First-principles data

At the DFT-PBEsol level, Cs2Cd2BrCl5 in Cm shows a ΔH<sub>f</sub> of -1.5 eV per atom.
According to OFR2, ordered Ba<sub>0.5</sub>Sr<sub>0.5</sub>O<sub>4</sub> in #5 has an average DOS within approximately ±0.4 eV of the Fermi level of 1.030 states/eV per atom.
According to DFT (LDA), MgPt<sub>2</sub>Ni in #65 has an average DOS within approximately ±0.2 eV of the Fermi level of 1.021 states/eV per atom, an average Fermi velocity of 3.463 10⁵ m/s and a maximum spin magnetic moment on a single atom of 0.000 μB.
At the PET-OMat-S (machine-learned potential) level, TaTiRu<sub>4</sub>Rh<sub>2</sub> in #123 shows a V/N of 15 Å³ per atom.